{"formula": "AgSi₂P₃", "sg": "#9", "case": "(010)-oriented surface", "xc": "r2SCAN meta-GGA", "specific surface energy [J m-2]": 0.78}
{"formula": "Bi₃Sr₇KTe₃", "sg": "#146", "case": "(101̄0)-oriented surface", "xc": "r²SCAN+rVV10", "remark": "may be polar", "specific surface energy [J m-2]": 0.67}
{"formula": "Cd14GeTe16", "sg": "Pmm2", "case": "(010) surface", "xc": "r²SCAN+rVV10", "specific surface energy [J m-2]": 0.38}
{"formula": "ordered Sn₀.₅Si₀.₅S₂", "sg": "#82", "case": "(100)-oriented surface", "xc": "r2SCAN meta-GGA", "specific surface energy [J m-2]": 0.47}
{"formula": "Co₃MgB₂", "sg": "#191", "case": "(101̄0)-oriented surface, ISPIN = 1", "xc": "r2SCAN meta-GGA", "specific surface energy [J m-2]": 2.50}
{"formula": "MnGe", "sg": "#194", "case": "(112̄4)-oriented surface", "xc": "r2SCAN meta-GGA", "specific surface energy [J m-2]": 1.31}
{"formula": "BiAs₂P₇", "sg": "#14", "case": "(001)-oriented surface", "xc": "r2SCAN meta-GGA", "specific surface energy [J m-2]": 0.06}
{"formula": "Hf2N", "sg": "Pnnm", "case": "(110) surface", "xc": "r2SCAN meta-GGA", "specific surface energy [J m-2]": 2.40}